PET-OMat-S+D3(BJ) (machine-learned potential) run on BaCaAs2 (P-6m2), +2% uniaxial strain along [1-100], other dimensions held finished: minimum optical phonon frequency ω_min at the Γ point (imaginary modes negative) = 77.72 1/cm
HSE06+D3 run on Ga4Te3Se (P3m1), +1.5% shear strain between [0001] and [11-20] finished: minimum optical phonon frequency ω_min at the Γ point (imaginary modes negative) = 14.09 1/cm
DFT-PBEsol run on AuZnAl4 (I4_1/amd, No. 141) finished: minimum optical phonon frequency ω_min at the Γ point (imaginary modes negative) = 90.99 1/cm, phonon-limited basal-plane resistivity at room temperature = 7.919 micro-ohm cm, phonon contribution to the c-axis resistivity at room temperature = 7.330 micro-ohm cm, electron-phonon coupling constant λ = 0.270, electron mean free path at room temperature = 21.57 nm
DFT (r2SCAN) run on SrRu2O6 (P-31m, No. 162), biaxially strained by -1.5% in the (0001) plane finished: minimum optical phonon frequency ω_min at the Γ point (imaginary modes negative) = 105.8 1/cm
DFT (r2SCAN) run on SrBaBr2 (R-3m), on the lattice of SrCaBr2 finished: minimum optical phonon frequency ω_min at the Γ point (imaginary modes negative) = 15.57 1/cm
r²SCAN+D3(BJ) run on ordered PtSe1.5Te0.5 (P3m1, No. 156), under uniaxial strain of +2% in the [1-100] direction finished: minimum optical phonon frequency ω_min at the Γ point (imaginary modes negative) = 34.36 1/cm
SevenNet-l3i5 (machine-learned potential) run on HfAuLi2 (F-43m, No. 216) finished: minimum optical phonon frequency ω_min at the Γ point (imaginary modes negative) = 98.51 1/cm
PET-MAD-S 1.6+D3(BJ) (machine-learned potential) run on Al2GeO5 (Cmcm, No. 63) finished: minimum optical phonon frequency ω_min at the Γ point (imaginary modes negative) = 161.8 1/cm, average κ_L at room temperature = 9.877 W/mK, average lattice thermal conductivity of the isotopically pure crystal at room temperature = 9.942 W/mK